Calculated properties

We ran r²SCAN+rVV10 on a shorted capacitor of wurtzite AlN (0001) between Ni-ended NiSi2(001) electrodes (8 cation planes thick, fluorite-type NiSi2 strained to fit the film, abrupt single-domain model, planes counted from the interface that the polarization points away from) (remark: not checked against measurements; an electrode reconstructed) and found that its out-of-plane component of the cation–anion relative polar displacement for cation layer 7 is 0.58 Å and its out-of-plane component of the cation–anion relative polar displacement for cation layer 8 is 0.61 Å. When a (001)-oriented ferroelectric PbTiO3 film (P4mm) sandwiched between short-circuited rhodium-terminated RhAl(001) electrodes (17-cation-layer film, PbO termination, CsCl-structured RhAl strained to the film lattice, abrupt monodomain model, polarization pointing from the first layer to the last) is calculated with r²SCAN+rVV10 (remark: not checked against measurements; the electrode is strained by up to 7.8%), the out-of-plane component of the cation–anion relative polar displacement for cation layer 7 is 0.45 Å, the out-of-plane component of the cation–anion relative polar displacement for cation layer 8 is 0.33 Å, the out-of-plane component of the cation–anion relative polar displacement for cation layer 9 is 0.45 Å, the out-of-plane component of the cation–anion relative polar displacement for cation layer 10 is 0.33 Å, the out-of-plane component of the cation–anion relative polar displacement for cation layer 11 is 0.45 Å and the out-of-plane component of the cation–anion relative polar displacement for cation layer 12 is 0.33 Å. When the VN(110)/wz-AlN(0001)/VN(110) stack in short circuit (monodomain film of 8 cation layers, rocksalt VN electrodes strained to the film lattice, sharp interfaces, layer index increasing along P) is calculated with r²SCAN+rVV10 (remark: not checked against measurements; the electrode is strained by up to 7.3%; an electrode reconstructed), the out-of-plane component of the cation–anion relative polar displacement for cation layer 7 is 0.58 Å and the out-of-plane component of the cation–anion relative polar displacement for cation layer 8 is 0.59 Å.